DFT results

* Ba(OH)(g) + e⁻ → Ba(g) + OH⁻(g): ωB97M-V//ωB97X-D3(BJ) (remark: not checked against measurements) minimum energy thermochemically required for the reaction at 0 K 2.69 eV
* gas-phase dissociative ionization e⁻ + RuCpH(CO) → RuH(CO)⁺ + Cp + 2 e⁻: ωB97M-V//ωB97X-D3(BJ) (remark: not checked against measurements) minimum energy thermochemically required for the reaction at 0 K 11.63 eV
* gas-phase DEA channel AlF₃(py) + e⁻ → AlF₃⁻ + py, py: pyridine: ωB97M-V//ωB97X-D3(BJ) (remark: not checked against measurements) minimum energy thermochemically required for the reaction at 0 K 1.00 eV
* the gas-phase dissociative electron attachment e⁻ + BiCl → Bi⁻ + Cl: r2SCAN-D4//ωB97X-D3(BJ) (remark: not checked against measurements) minimum energy thermochemically required for the reaction at 0 K 2.04 eV
* dissociative electron attachment to gas-phase WO₃ yielding O⁻ and WO₂: ωB97M-V//ωB97X-D3(BJ) (remark: not checked against measurements; spin-contaminated) minimum energy thermochemically required for the reaction at 0 K 4.54 eV
* gas-phase dissociative ionization e⁻ + SiCl2(NHMe2) → SiCl2 + HNMe2⁺ + 2 e⁻: PBE0-D3(BJ)//ωB97X-D3(BJ) (remark: not checked against measurements) minimum energy thermochemically required for the reaction at 0 K 9.29 eV
* the gas-phase ion-pair formation e⁻ + PFBr2 → PFBr⁺ + Br⁻ + e⁻: CCSD(T)//ωB97X-D3(BJ) (remark: not checked against measurements) minimum energy thermochemically required for the reaction at 0 K 8.03 eV
* ReOCl⁻ + Cl dissociation channel of electron attachment to an isolated ReOCl₂ molecule: B2GP-PLYP-D3(BJ)//ωB97X-D3(BJ) (remark: not checked against measurements) minimum energy thermochemically required for the reaction at 0 K 2.25 eV
* CoHCl⁻ + H dissociation channel of electron attachment to an isolated CoH₂Cl molecule: ωB97M-V//ωB97X-D3(BJ) (remark: not checked against measurements; unsure, as CCSD(T) disagrees; a ground state's spin is unsure; a species has a lower, rearranged form) minimum energy thermochemically required for the reaction at 0 K -1.40 eV
* dissociative electron attachment to gas-phase B(O)H yielding O⁻ and BH: B2GP-PLYP-D3(BJ)//ωB97X-D3(BJ) (remark: not checked against measurements) minimum energy thermochemically required for the reaction at 0 K 8.26 eV
* gas-phase dissociative electron attachment e⁻ + Al(OEt)3 → Al(OEt)2⁻ + OEt: r2SCAN-D4//ωB97X-D3(BJ) (remark: not checked against measurements; a structure keeps a stray imaginary mode) minimum energy thermochemically required for the reaction at 0 K 3.21 eV
* the gas-phase dissociative ionization e⁻ + RhCp(cod) → Rh(cod) + Cp⁺ + 2 e⁻, cod: 1,5-cyclooctadiene: B2GP-PLYP-D3(BJ)//ωB97X-D3(BJ) (remark: not checked against measurements) minimum energy thermochemically required for the reaction at 0 K 12.49 eV